An In atom (bonded to 6 O; 3.40 Å from the defect) at an O vacancy holding one H (charge +1; as H on metal; the missing O was bonded to 2 In and 2 Ga; nearest metals Ga at 1.9 Å, In at 2.3 Å, Ga at 2.4 Å, In at 2.5 Å and Ga at 3.4 Å) in amorphous In-Ga-O with In:Ga = 3:1 was studied in DFT-r2SCAN (remark: such values missed their lab check, which had only other elements; a learned potential made the glass; the structure isn't a minimum in HSE06; includes a lasting rearrangement of the glass), where its QCC C_Q for In-115 equals 79 MHz and its electric-field-gradient (EFG) asymmetry η equals 0.87. Within DFT-r2SCAN, an In atom (bonded to 6 O; 3.65 Å from the defect) at an O vacancy holding one H (charge -1; as H on metal; the missing O was bonded to 2 In and 2 Zn; nearest metals Zn at 1.7 Å, Zn at 1.9 Å, In at 2.4 Å, Zn at 2.5 Å and Ga at 3.2 Å) in amorphous phase of In-Ga-Zn-O with 3:1:1 cation stoichiometry (remark: such values missed their lab check, which had only other elements; a learned potential made the glass; it may ionize in a larger cell; metals trap two of the electrons, and in HSE06 such forms are almost never as stable as charge +1; includes a lasting rearrangement of the glass) is found to have a QCC C_Q for In-115 of -170 MHz and an electric-field-gradient (EFG) asymmetry η of 0.80.